Calculated properties

- amorphous InGaZnO4 (cooled at 270 K/ps), In atom (bonded to 6 O; 3.70 Å from the defect) at an O vacancy holding two H (charge +2; as one H on metal and a hydroxyl; the missing O was bonded to 2 In, 1 Ga and 1 Zn; nearest metals Ga at 1.7 Å, Zn at 2.2 Å, In at 2.3 Å, In at 2.3 Å and In at 3.7 Å): r²SCAN (remark: such values missed their lab check, which had only other elements; a learned potential made the glass) ¹¹⁵In quadrupolar coupling constant C_Q 191 MHz, electric field gradient asymmetry parameter 0.33